| Formula | Symmetry | System | Theory | Result |
|---|---|---|---|---|
| tetragonal HfNb4Ta4Zr | P4/m, no. 83 | - | r2SCAN | atomic volume 18.9 Å³ per atom |
| trigonal Ga6N5 | P3m1, no. 156 | - | r2SCAN | optical transmission window width above the lowest-energy plasmon 0.24 eV; spectral bandwidth of optical hyperbolicity 1.08 eV; chroma √(a*² + b*²) 8; lightness L* 44; a* (redness/greenness) 5; b* color value (+ yellow, − blue) -6 |
| tetragonal NaOSbSr2 | P4/mmm, no. 123 | - | HSE06 | calculated VBM–CBM gap 0.99 eV |
| trigonal Se2Te | P-3, no. 147 | - | HSE06 | calculated lowest direct bandgap 0.75 eV |
| monoclinic FeMn2O3 | C2/m, no. 12 | - | r²SCAN+U | magnetization M 0.00 μB/atom |
| Na2Si2O5 | P21 | - | HSE06 | calculated lowest direct bandgap 6.37 eV |
| Pb2O3 | Pnma | temperature: 300 | r2SCAN | lattice thermal conductivity along the most conductive direction at room temperature (BTE, r2SCAN) 3.11 W/m-K; isotopically pure average lattice thermal conductivity at room temperature (r2SCAN, BTE) 1.91 W/m-K; r2SCAN BTE 4ph share of heat-carrying phonon scattering at room temperature 14.5 %; phonon mean free path at 50% cumulative lattice thermal conductivity at room temperature (BTE, r2SCAN) 18.2 nm; a-axis lattice thermal conductivity at room temperature (r2SCAN, phonon BTE) 1.31 W/m-K; κ_lat,b (300 K, BTE, r2SCAN) 3.11 W/m-K |
| monoclinic O6PbSbSr2 | P2_1/c, no. 14 | - | r²SCAN+rVV10 | spin polarization P of the electric current (P < 0 for minority spin) 0.00 %; root mean square Fermi velocity 3.83 10⁵ m/s; lowest plasma frequency ωp along any direction 2.02 eV; ρ × λ 38.8 10⁻¹⁶ Ω m²; resistivity–mean free path product along the most favorable axis 31.6 10⁻¹⁶ Ω m²; resistivity × electron MFP, worst axis 48.0 10⁻¹⁶ Ω m² |
| monoclinic CsCuSe4TiZn | Pc, no. 7 | start: r²SCAN | GW (G0W0@r²SCAN) | calculated VBM–CBM gap 2.84 eV |
| monoclinic Ag9Ba | C2/m, no. 12 | - | PBEsol | formation energy from the elements 0.02 eV per atom |
| monoclinic P3Sr | C2/m, no. 12 | - | r2SCAN | magnetization M 0.00 μB/atom |
| orthorhombic Ga2Nb3O12Ta | Cmmm, no. 65 | - | r2SCAN | K0 242 GPa |